DFT results

1. Si4O5N2 on Si(001), Si dangling bond (backed by three Si, a model of the Pb1 centre) with added CH3 near the interface, 1.1 Å into the Si from interface 2: r2SCAN (remark: one site in one model; its depth differs with its charge; this method missed its lab check) C-H bond length, charge state 0 1.068 Å, harmonic C-H stretch wavenumber, charge state 0 3324 cm-1, C-H stretch wavenumber with anharmonic correction, charge 0 3216 cm-1, harmonic C–D stretching frequency, charge state 0 2441 cm-1, anharmonic ν(C-D), q = 0 2382 cm-1